Relaxed structures from a DFT study of HfCp(NMe2)3 adsorbed on Si(100)-(2×1), with one OH and one H on each dimer, and every OH on the same side of the row

They can include metastable forms and reference structures, such as a clean host or a free molecule. Learned potentials proposed many of the starting structures, and made any amorphous part.

A slab (C11H47HfN3O4Si56), relaxed in r2SCAN+rVV10 with the first 32 atoms held:
122
Lattice="10.8715 0 0 0 10.8715 0 0 0 35" pbc="T T F"
H 0.806 0.806 5.006
H 6.239 0.804 5
H 1.912 1.912 5.006
H 7.35 1.914 5
H 3.524 3.524 5.006
H 8.957 3.522 5
H 4.63 4.63 5.006
H 10.068 4.632 5
H 0.804 6.239 5
H 6.242 6.242 5.006
H 7.348 7.348 5.006
H 1.914 7.35 5
H 3.522 8.957 5
H 8.959 8.959 5.006
H 4.632 10.068 5
H 10.066 10.066 5.006
Si 0 0 5.928
Si 5.436 0 5.928
Si 2.718 2.718 5.928
Si 8.154 2.718 5.928
Si 0 5.436 5.928
Si 5.436 5.436 5.928
Si 2.718 8.154 5.928
Si 8.154 8.154 5.928
Si 4.077 1.359 7.287
Si 9.513 1.359 7.287
Si 1.359 4.077 7.287
Si 6.795 4.077 7.287
Si 4.077 6.795 7.287
Si 9.513 6.795 7.287
Si 1.359 9.513 7.287
Si 6.795 9.513 7.287
Si 8.131 0.021 8.641
Si 5.447 2.703 8.648
Si 10.852 2.743 8.642
Si 8.181 5.417 8.646
Si 2.691 5.457 8.646
Si 0.024 8.122 8.643
Si 5.416 8.177 8.64
Si 2.743 10.853 8.644
Si 1.367 1.37 9.921
Si 4.059 4.077 9.938
Si 6.798 6.801 9.921
Si 9.512 9.502 9.912
Si 6.793 1.364 10.069
Si 9.529 4.087 10.082
Si 1.351 6.779 10.091
Si 4.077 9.506 10.075
Si 5.438 5.44 11.232
Si 0.019 10.852 11.207
Si 2.702 2.721 11.281
Si 8.167 8.146 11.251
Si 8.168 2.72 11.452
Si 0.013 5.417 11.523
Si 2.72 8.136 11.469
Si 5.441 10.869 11.461
Si 9.605 1.279 12.665
Si 4.012 1.407 12.721
Si 6.739 4.148 12.693
Si 4.144 6.717 12.729
Si 6.868 9.452 12.716
Si 1.296 9.568 12.703
Si 1.429 3.991 12.827
Si 9.44 6.856 12.756
Si 2.225 0.469 13.931
Si 4.976 3.191 13.904
Si 7.598 5.958 13.928
Si 5.912 7.682 13.943
Si 10.365 8.68 13.925
Si 8.662 10.399 13.919
Si 0.478 2.144 13.993
Si 3.282 4.923 13.997
H 10.177 4.936 15.183
H 2.59 0.059 15.323
H 5.416 2.792 15.275
H 7.868 5.589 15.347
H 10.745 8.37 15.338
O 10.756 2.295 15.524
O 3.012 5.459 15.534
O 5.476 8.127 15.488
O 8.223 10.864 15.46
H 8.809 0.662 15.835
H 0.735 5.784 15.795
H 5.987 8.858 15.85
H 0.069 3.071 16.128
C 10.62 5.409 16.072
H 3.154 2.466 16.212
H 2.982 4.833 16.296
H 9.977 6.263 16.326
H 8.824 3.625 16.692
H 5.023 3.97 17.093
N 10.711 4.454 17.172
H 1.768 2.225 17.279
C 2.826 2.504 17.261
H 0.822 7.58 17.425
C 9.366 4.025 17.558
H 3.384 1.726 17.799
H 3.386 6.999 17.837
N 3.05 3.824 17.853
C 4.473 4.07 18.037
H 8.767 4.861 17.952
H 9.418 3.241 18.315
C 1.235 7.175 18.336
H 4.647 5.075 18.417
Hf 1.336 4.652 18.628
C 2.593 6.874 18.561
H 4.907 3.349 18.744
C 0.508 6.836 19.505
H 10.313 6.948 19.639
H 2.364 1.965 19.86
C 2.712 6.35 19.873
N 0.741 3.29 20.013
H 3.623 6.015 20.347
H 0.849 1.212 20.382
C 1.466 2.118 20.459
H 9.914 4.428 20.528
C 1.426 6.338 20.462
H 9.749 2.695 20.81
C 10.457 3.535 20.851
H 1.775 2.214 21.511
H 1.185 5.991 21.455
H 10.739 3.675 21.906

A slab (C11H47HfN3O4Si56), relaxed in r2SCAN+rVV10 with the first 32 atoms held:
122
Lattice="10.8715 0 0 0 10.8715 0 0 0 35" pbc="T T F"
H 0.806 0.806 5.006
H 6.239 0.804 5
H 1.912 1.912 5.006
H 7.35 1.914 5
H 3.524 3.524 5.006
H 8.957 3.522 5
H 4.63 4.63 5.006
H 10.068 4.632 5
H 0.804 6.239 5
H 6.242 6.242 5.006
H 7.348 7.348 5.006
H 1.914 7.35 5
H 3.522 8.957 5
H 8.959 8.959 5.006
H 4.632 10.068 5
H 10.066 10.066 5.006
Si 0 0 5.928
Si 5.436 0 5.928
Si 2.718 2.718 5.928
Si 8.154 2.718 5.928
Si 0 5.436 5.928
Si 5.436 5.436 5.928
Si 2.718 8.154 5.928
Si 8.154 8.154 5.928
Si 4.077 1.359 7.287
Si 9.513 1.359 7.287
Si 1.359 4.077 7.287
Si 6.795 4.077 7.287
Si 4.077 6.795 7.287
Si 9.513 6.795 7.287
Si 1.359 9.513 7.287
Si 6.795 9.513 7.287
Si 8.132 0.023 8.645
Si 5.459 2.703 8.644
Si 10.847 2.741 8.642
Si 8.168 5.414 8.644
Si 2.696 5.46 8.646
Si 0.027 8.134 8.643
Si 5.414 8.175 8.646
Si 2.74 10.842 8.64
Si 1.353 1.347 9.909
Si 4.081 4.086 9.927
Si 6.784 6.788 9.931
Si 9.518 9.514 9.92
Si 6.797 1.367 10.077
Si 9.508 4.08 10.076
Si 1.364 6.802 10.083
Si 4.073 9.506 10.082
Si 2.733 2.688 11.211
Si 8.178 8.13 11.228
Si 0.004 10.868 11.249
Si 5.423 5.444 11.276
Si 5.439 -0.001 11.461
Si 8.157 2.721 11.483
Si 0.002 5.436 11.465
Si 2.727 8.147 11.5
Si 9.589 1.297 12.738
Si 4.013 1.419 12.719
Si 1.442 3.989 12.66
Si 6.728 4.148 12.738
Si 9.455 6.855 12.741
Si 6.878 9.435 12.674
Si 1.295 9.586 12.735
Si 4.136 6.724 12.796
Si 2.217 0.514 13.941
Si 0.516 2.243 13.942
Si 4.93 3.214 13.934
Si 7.646 5.948 13.949
Si 10.368 8.666 13.941
Si 8.639 10.361 13.926
Si 3.173 4.891 13.964
Si 5.957 7.686 13.952
H 2.588 0.151 15.345
H 5.314 2.801 15.32
O 2.471 5.135 15.425
H 8.001 5.584 15.357
H 10.724 8.326 15.353
O 0.021 2.658 15.472
O 5.562 8.197 15.488
O 8.059 10.705 15.457
H 6.11 8.917 15.821
H 0.491 3.365 15.945
H 8.585 0.453 15.972
H 10.452 5.726 16.099
H 2.94 5.315 16.295
H 5.225 5.781 16.591
H 3.636 2.247 17.02
H 0.89 6.49 16.983
H 9.309 3.799 17.069
C 10.843 5.915 17.109
H 3.599 7.524 17.055
H 5.021 4.163 17.28
H 1.08 1.635 17.496
C 4.915 5.226 17.488
H 10.11 6.546 17.635
N 0.21 4.671 17.829
N 3.545 5.558 17.863
C 3.15 2.275 17.986
C 9.831 3.96 18.021
C 3.432 7.014 18.011
C 1.802 1.942 18.238
H 5.625 5.499 18.283
H 2.449 7.295 18.393
H 10 2.986 18.481
H 9.151 4.53 18.674
H 4.182 7.392 18.72
Hf 2.02 4.43 18.757
C 3.748 2.651 19.216
H 4.771 2.968 19.355
C 1.557 2.13 19.619
H 0.618 1.974 20.129
C 2.764 2.562 20.226
H 10.481 5.841 20.241
N 1.68 5.579 20.4
H 3.731 5.524 20.867
C 0.424 6.051 20.936
H 0.45 7.137 21.112
H 2.901 2.791 21.272
C 2.783 5.868 21.293
H 2.88 6.949 21.471
H 0.182 5.576 21.9
H 2.661 5.384 22.275
